* W2RhAl5 (P4/mmm): AM05 density of states within about 0.4 eV of the Fermi level 0.604 states/eV per atom